Q: What does r²SCAN on HSE06 geometries give for Ga-site Mn (MnGa) in α-GaN (charge +1, spin 3/2, about Cs symmetry, nucleus: Ga with 4 N at 1.93 to 2.02 Å, 3.18 Å from the atom with the most spin)?
A: The ⁶⁹Ga quadrupole coupling constant is 21.5 MHz and the Voronoi spin population of the atom is 0.007 electrons.

Task: estimate the DD-PBE0 on HSE06 geometries result for a pair made of Ga-site Ca and Ga-site Hf (CaGa–HfGa) in monoclinic Ga2O3 (charge +1, spin 1/2, on the Ga site with 6 O at a mean 2.00 Å and the Ga site with 6 O at a mean 2.00 Å, about C1 symmetry, nucleus: Ga with 4 O at 1.80 to 1.91 Å, 1.91 Å from the atom with the most spin).
Answer: ⁶⁹Ga quadrupole coupling constant 37.5 MHz and Voronoi spin population of the atom -0.005 electrons